Computed values

At the r2SCAN level, an O atom (bonded to 3 In; 3.46 Å from the defect) at an O vacancy (charge +2; the missing O was bonded to 3 In; nearest metals In at 2.3 Å, In at 2.5 Å, In at 3.2 Å, In at 3.6 Å and In at 3.7 Å) in indium zinc oxide (amorphous, 5 In per 1 Zn) (remark: not checked against measurements; a learned potential made the glass; includes a lasting rearrangement of the glass; without the cell's charged background, about 0.2 eV higher per unit of positive charge; with the core hole its sign may differ) shows an initial-state ΔBE(O 1s) vs. the O mean in the defect-free film of -0.46 eV and an initial-state chemical shift of the O 1s XPS binding energy from the same atom's defect-free value of -0.34 eV.

According to ωB97M-V/C-PCM//B3LYP-D4, the aqueous cleavage of the Si-N bond of Si(OH)3-NHSiH3 (a cluster model of silicon nitride) by water (6 further explicit waters, in pure water, an alternative to the lowest path found, associative path) (remark: this method missed its lab check; ωB97M-V's Si-N barriers are far below those from measured etch rates) has a largest free energy barrier at 25 °C measured from the reactants or any preceding minimum of 78.3 kJ mol⁻¹.

According to r²SCAN+rVV10, Hf0.5Zr0.5O2:(Sc,P) in the polar Pca2₁ phase, on 9.38% and 9.38% of cation sites respectively (fully relaxed, single Hf13Zr13Sc3P3O64 SQS) has an effective coordination number (ECN) of P of 4.3, a d_mean(P), bond length of 1.599 Å, an effective coordination number (ECN) of O of 2.8 and a d_mean(O), bond length of 2.015 Å.

According to rev-vdW-DF2, C2H5 on PF3/Mo(110) at a precoverage of 3.6 PF3/nm² (slab area 1.12 × 10⁻¹⁴ cm² per cell) has a total net Bader charge summed over the adsorbate atoms of -0.39 e, a work function shift upon adsorption of -0.17 eV and a harmonic ν_max of the adsorbate of 3052 cm⁻¹.